Simulation summary

When the gas-phase dissociative ionization e⁻ + Te(SiH3)Cl → TeCl⁺ + SiH3 + 2 e⁻ is calculated with ωB97M-V//ωB97X-D3(BJ) (remark: not checked against measurements), the thermochemical threshold energy at 0 K is 11.41 eV.

When an O atom (bonded to 3 Ga at 1.87 to 1.93 Å) (the higher in coupling of 2 such) in amorphous Ga2O3 (a-Ga2O3) (defect-free quenched configuration #1) is calculated with r2SCAN with semicore states (remark: such values missed their lab check; a learned potential made the glass), the quadrupole coupling C_Q of ¹⁷O is 6.72 MHz.

When an In atom (neighbours O at 2.07, 2.18, 2.19, 2.29 and 2.47 Å; H at 1.83 Å; nearest metal Zn at 2.86 Å; 1.83 Å from the defect) at interstitial H (charge -1; as H on metal; nearest metals In at 1.8 Å, Zn at 1.9 Å, In at 2.3 Å, Ga at 2.5 Å and Zn at 3.4 Å) in amorphous oxide with a metal composition of In:Ga:Zn = 5:1:3 is calculated with DFT-r2SCAN (remark: such values missed their lab check, which had only other elements; a learned potential made the glass; usually not the lowest form at this charge), the quadrupole coupling C_Q of ¹¹⁵In is -288 MHz and the field-gradient asymmetry η is 0.02.

We ran harmonic transition-state theory on optB88-vdW//rev-vdW-DF2 on the reaction BH3* → BH2* + H* on Mo(110) precovered with 10.7 F per nm² (1.12 nm² cell) (remark: the same calculation in rev-vdW-DF2 missed its lab check on clean surfaces' barriers; the layer has a lower arrangement that the search missed; the layer rearranges into a higher form than its reference, and a lower one may exist; any barrier to entering the layer is left out) and found that its log10 of the reaction probability per collision from the gas (300 °C, if the layer doesn't block it) is 0.0.